Computed values

compound & symmetry & system & theory & remark & result \\
\hline
BaAl4O7 & C2/c & at 300 K & DFT (r2SCAN) & - & κ_lat 7.1 W m⁻¹ K⁻¹; kL (no isotope scattering) 7.1 W m⁻¹ K⁻¹; polycrystalline lattice thermal conductivity (100 nm grain size) 4.6 W m⁻¹ K⁻¹; lattice contribution to the thermal diffusivity 3.5 mm²/s; heat capacity at constant volume (Cv) 2.03 MJ/(m³ K); heat-capacity-weighted anharmonic phonon linewidth as a percentage of frequency 1.2 \\
Sr4SbAsO & I4mm & at 300 K & r²SCAN+rVV10 & - & κ_lat 2.0 W m⁻¹ K⁻¹; kL (no isotope scattering) 2.0 W m⁻¹ K⁻¹; polycrystalline lattice thermal conductivity (100 nm grain size) 1.5 W m⁻¹ K⁻¹; lattice contribution to the thermal diffusivity 1.5 mm²/s; heat capacity at constant volume (Cv) 1.36 MJ/(m³ K); heat-capacity-weighted anharmonic phonon linewidth as a percentage of frequency 2.9 \\
AuPO4 & C2/c & at 600 K & DFT (r2SCAN) & - & κ_lat 5.0 W m⁻¹ K⁻¹; kL (no isotope scattering) 5.0 W m⁻¹ K⁻¹; polycrystalline lattice thermal conductivity (100 nm grain size) 3.6 W m⁻¹ K⁻¹; lattice contribution to the thermal diffusivity 2.0 mm²/s; heat capacity at constant volume (Cv) 2.53 MJ/(m³ K); heat-capacity-weighted anharmonic phonon linewidth as a percentage of frequency 3.4 \\
Ba3Sc2O5Te & P4/mmm & at 300 K & DFT (r2SCAN) & - & lattice thermal conductivity along the a axis 4.8 W m⁻¹ K⁻¹; lattice contribution to the b-axis thermal conductivity 4.8 W m⁻¹ K⁻¹; κ_lat (c axis) 2.1 W m⁻¹ K⁻¹ \\
Cu2MgCr4S8 & R-3m & at 600 K & DFT (r2SCAN) & - & κ_lat 1.4 W m⁻¹ K⁻¹; kL (no isotope scattering) 1.4 W m⁻¹ K⁻¹; polycrystalline lattice thermal conductivity (100 nm grain size) 1.2 W m⁻¹ K⁻¹; lattice contribution to the thermal diffusivity 0.57 mm²/s; heat capacity at constant volume (Cv) 2.39 MJ/(m³ K); heat-capacity-weighted anharmonic phonon linewidth as a percentage of frequency 8.0 \\
CuIn2S4 & I-4 & at 300 K & DFT (r2SCAN) & metallic, and in good metals electrons carry most of the heat; the lattice part leaves out scattering by electrons, so may be too high & κ_lat 3.7 W m⁻¹ K⁻¹; kL (no isotope scattering) 3.7 W m⁻¹ K⁻¹; polycrystalline lattice thermal conductivity (100 nm grain size) 2.3 W m⁻¹ K⁻¹; lattice contribution to the thermal diffusivity 2.3 mm²/s; heat capacity at constant volume (Cv) 1.63 MJ/(m³ K); heat-capacity-weighted anharmonic phonon linewidth as a percentage of frequency 1.9 \\
Ba4LaMn3O12 & R-3m & at 300 K & r²SCAN+U & metallic, and in good metals electrons carry most of the heat; the lattice part leaves out scattering by electrons, so may be too high & lattice thermal conductivity along the a axis 1.3 W m⁻¹ K⁻¹; lattice contribution to the b-axis thermal conductivity 1.3 W m⁻¹ K⁻¹; κ_lat (c axis) 1.3 W m⁻¹ K⁻¹ \\
K2MnTe2 & Ibam & at 300 K & r²SCAN+rVV10 & - & κ_lat 1.0 W m⁻¹ K⁻¹; kL (no isotope scattering) 1.1 W m⁻¹ K⁻¹; polycrystalline lattice thermal conductivity (100 nm grain size) 0.75 W m⁻¹ K⁻¹; lattice contribution to the thermal diffusivity 0.92 mm²/s; heat capacity at constant volume (Cv) 1.14 MJ/(m³ K); heat-capacity-weighted anharmonic phonon linewidth as a percentage of frequency 3.1 \\
SrMgSe2 & R-3m & at 600 K & r²SCAN+rVV10 & - & lattice thermal conductivity along the a axis 1.6 W m⁻¹ K⁻¹; lattice contribution to the b-axis thermal conductivity 1.6 W m⁻¹ K⁻¹; κ_lat (c axis) 2.3 W m⁻¹ K⁻¹ \\
Y4Zr3O12 & P1 & at 300 K & DFT (r2SCAN) & - & κ_lat 3.2 W m⁻¹ K⁻¹; kL (no isotope scattering) 3.2 W m⁻¹ K⁻¹; polycrystalline lattice thermal conductivity (100 nm grain size) 2.4 W m⁻¹ K⁻¹; lattice contribution to the thermal diffusivity 1.3 mm²/s; heat capacity at constant volume (Cv) 2.48 MJ/(m³ K); heat-capacity-weighted anharmonic phonon linewidth as a percentage of frequency 3.1 \\
Pr2Te4O11 & C2/c & at 600 K & DFT (r2SCAN) & - & κ_lat 1.2 W m⁻¹ K⁻¹; kL (no isotope scattering) 1.2 W m⁻¹ K⁻¹; polycrystalline lattice thermal conductivity (100 nm grain size) 1.1 W m⁻¹ K⁻¹; lattice contribution to the thermal diffusivity 0.50 mm²/s; heat capacity at constant volume (Cv) 2.46 MJ/(m³ K); heat-capacity-weighted anharmonic phonon linewidth as a percentage of frequency 6.2 \\
CaScAlSiO6 & C2 & at 300 K & DFT (r2SCAN) & - & κ_lat 6.0 W m⁻¹ K⁻¹; kL (no isotope scattering) 6.0 W m⁻¹ K⁻¹; polycrystalline lattice thermal conductivity (100 nm grain size) 4.4 W m⁻¹ K⁻¹; lattice contribution to the thermal diffusivity 2.5 mm²/s; heat capacity at constant volume (Cv) 2.43 MJ/(m³ K); heat-capacity-weighted anharmonic phonon linewidth as a percentage of frequency 1.5 \\
CrVS3 & P2_1/m & at 300 K & DFT (r2SCAN) & - & κ_lat 11 W m⁻¹ K⁻¹; kL (no isotope scattering) 11 W m⁻¹ K⁻¹; polycrystalline lattice thermal conductivity (100 nm grain size) 6.6 W m⁻¹ K⁻¹; lattice contribution to the thermal diffusivity 5.3 mm²/s; heat capacity at constant volume (Cv) 2.09 MJ/(m³ K); heat-capacity-weighted anharmonic phonon linewidth as a percentage of frequency 0.80 \\
RbCrSe2 & R3m & at 300 K & DFT (r2SCAN) & - & κ_lat 4.4 W m⁻¹ K⁻¹; kL (no isotope scattering) 4.5 W m⁻¹ K⁻¹; polycrystalline lattice thermal conductivity (100 nm grain size) 3.2 W m⁻¹ K⁻¹; lattice contribution to the thermal diffusivity 2.8 mm²/s; heat capacity at constant volume (Cv) 1.59 MJ/(m³ K); heat-capacity-weighted anharmonic phonon linewidth as a percentage of frequency 1.3 \\
K2NiAs2 & Cmcm & at 300 K & r²SCAN+rVV10 & - & lattice thermal conductivity along the a axis 0.93 W m⁻¹ K⁻¹; lattice contribution to the b-axis thermal conductivity 0.94 W m⁻¹ K⁻¹; κ_lat (c axis) 1.5 W m⁻¹ K⁻¹ \\
NiInTeO6 & P4_2nm & at 300 K & r²SCAN+U & - & lattice thermal conductivity along the a axis 8.6 W m⁻¹ K⁻¹; lattice contribution to the b-axis thermal conductivity 8.6 W m⁻¹ K⁻¹; κ_lat (c axis) 8.1 W m⁻¹ K⁻¹ \\
Gd2Hf2O7 & C2/m & at 600 K & DFT (r2SCAN) & - & κ_lat 2.9 W m⁻¹ K⁻¹; kL (no isotope scattering) 2.9 W m⁻¹ K⁻¹; polycrystalline lattice thermal conductivity (100 nm grain size) 2.3 W m⁻¹ K⁻¹; lattice contribution to the thermal diffusivity 1.2 mm²/s; heat capacity at constant volume (Cv) 2.33 MJ/(m³ K); heat-capacity-weighted anharmonic phonon linewidth as a percentage of frequency 5.5 \\
Ba3SrBiO6 & R-3 & at 300 K & DFT (r2SCAN) & - & lattice thermal conductivity along the a axis 1.1 W m⁻¹ K⁻¹; lattice contribution to the b-axis thermal conductivity 1.1 W m⁻¹ K⁻¹; κ_lat (c axis) 1.5 W m⁻¹ K⁻¹ \\
SrSi6N8 & Imm2 & at 300 K & DFT (r2SCAN) & - & κ_lat 15 W m⁻¹ K⁻¹; kL (no isotope scattering) 15 W m⁻¹ K⁻¹; polycrystalline lattice thermal conductivity (100 nm grain size) 9.8 W m⁻¹ K⁻¹; lattice contribution to the thermal diffusivity 7.2 mm²/s; heat capacity at constant volume (Cv) 2.05 MJ/(m³ K); heat-capacity-weighted anharmonic phonon linewidth as a percentage of frequency 0.80 \\
CsDyS2 & R-3m & at 600 K & r²SCAN+rVV10 & - & lattice thermal conductivity along the a axis 2.0 W m⁻¹ K⁻¹; lattice contribution to the b-axis thermal conductivity 2.0 W m⁻¹ K⁻¹; κ_lat (c axis) 1.4 W m⁻¹ K⁻¹ \\
Ba2MgAsP & Cmc2_1 & at 600 K & r²SCAN+rVV10 & - & κ_lat 1.2 W m⁻¹ K⁻¹; kL (no isotope scattering) 1.2 W m⁻¹ K⁻¹; polycrystalline lattice thermal conductivity (100 nm grain size) 0.96 W m⁻¹ K⁻¹; lattice contribution to the thermal diffusivity 0.94 mm²/s; heat capacity at constant volume (Cv) 1.31 MJ/(m³ K); heat-capacity-weighted anharmonic phonon linewidth as a percentage of frequency 4.1 \\
KCoUSe3 & Cmcm & at 300 K & r²SCAN+rVV10 & - & κ_lat 2.2 W m⁻¹ K⁻¹; kL (no isotope scattering) 2.2 W m⁻¹ K⁻¹; polycrystalline lattice thermal conductivity (100 nm grain size) 1.6 W m⁻¹ K⁻¹; lattice contribution to the thermal diffusivity 1.4 mm²/s; heat capacity at constant volume (Cv) 1.53 MJ/(m³ K); heat-capacity-weighted anharmonic phonon linewidth as a percentage of frequency 2.0 \\
Gd4B4O11F2 & C2/c & at 300 K & DFT (r2SCAN) & - & κ_lat 1.8 W m⁻¹ K⁻¹; kL (no isotope scattering) 1.8 W m⁻¹ K⁻¹; polycrystalline lattice thermal conductivity (100 nm grain size) 1.5 W m⁻¹ K⁻¹; lattice contribution to the thermal diffusivity 0.68 mm²/s; heat capacity at constant volume (Cv) 2.65 MJ/(m³ K); heat-capacity-weighted anharmonic phonon linewidth as a percentage of frequency 2.9 \\
Ca3VN3 & Cmcm & at 300 K & DFT (r2SCAN) & - & lattice thermal conductivity along the a axis 6.6 W m⁻¹ K⁻¹; lattice contribution to the b-axis thermal conductivity 8.3 W m⁻¹ K⁻¹; κ_lat (c axis) 9.8 W m⁻¹ K⁻¹ \\
Y2ZrO5 & Pnma & at 600 K & DFT (r2SCAN) & - & lattice thermal conductivity along the a axis 3.2 W m⁻¹ K⁻¹; lattice contribution to the b-axis thermal conductivity 4.1 W m⁻¹ K⁻¹; κ_lat (c axis) 3.6 W m⁻¹ K⁻¹ \\
Ba2VN3 & Cmce & at 600 K & DFT (r2SCAN) & - & κ_lat 1.2 W m⁻¹ K⁻¹; kL (no isotope scattering) 1.2 W m⁻¹ K⁻¹; polycrystalline lattice thermal conductivity (100 nm grain size) 1.2 W m⁻¹ K⁻¹; lattice contribution to the thermal diffusivity 0.59 mm²/s; heat capacity at constant volume (Cv) 2.10 MJ/(m³ K); heat-capacity-weighted anharmonic phonon linewidth as a percentage of frequency 6.6 \\
CaAlAsO & P6_3mc & at 600 K & DFT (r2SCAN) & - & lattice thermal conductivity along the a axis 5.0 W m⁻¹ K⁻¹; lattice contribution to the b-axis thermal conductivity 5.0 W m⁻¹ K⁻¹; κ_lat (c axis) 3.1 W m⁻¹ K⁻¹ \\
LaTiSbO6 & P312 & at 300 K & DFT (r2SCAN) & - & κ_lat 5.0 W m⁻¹ K⁻¹; kL (no isotope scattering) 5.0 W m⁻¹ K⁻¹; polycrystalline lattice thermal conductivity (100 nm grain size) 3.9 W m⁻¹ K⁻¹; lattice contribution to the thermal diffusivity 2.2 mm²/s; heat capacity at constant volume (Cv) 2.30 MJ/(m³ K); heat-capacity-weighted anharmonic phonon linewidth as a percentage of frequency 2.0 \\
ordered Hg0.2Cd0.8Te & R3m & at 300 K & r²SCAN+rVV10 & - & κ_lat 1.3 W m⁻¹ K⁻¹; kL (no isotope scattering) 1.3 W m⁻¹ K⁻¹; polycrystalline lattice thermal conductivity (100 nm grain size) 0.98 W m⁻¹ K⁻¹; lattice contribution to the thermal diffusivity 1.1 mm²/s; heat capacity at constant volume (Cv) 1.17 MJ/(m³ K); heat-capacity-weighted anharmonic phonon linewidth as a percentage of frequency 4.7 \\
BaSrCuO3 & C2/m & at 300 K & DFT (r2SCAN) & - & lattice thermal conductivity along the a axis 5.6 W m⁻¹ K⁻¹; lattice contribution to the b-axis thermal conductivity 6.4 W m⁻¹ K⁻¹; κ_lat (c axis) 4.4 W m⁻¹ K⁻¹ \\
LaTaN3 & Cm & at 300 K & DFT (r2SCAN) & - & lattice thermal conductivity along the a axis 5.8 W m⁻¹ K⁻¹; lattice contribution to the b-axis thermal conductivity 10 W m⁻¹ K⁻¹; κ_lat (c axis) 5.2 W m⁻¹ K⁻¹ \\
Na5Eu4Si4O16F & I-4 & at 300 K & DFT (r2SCAN) & - & lattice thermal conductivity along the a axis 0.93 W m⁻¹ K⁻¹; lattice contribution to the b-axis thermal conductivity 0.93 W m⁻¹ K⁻¹; κ_lat (c axis) 1.2 W m⁻¹ K⁻¹ \\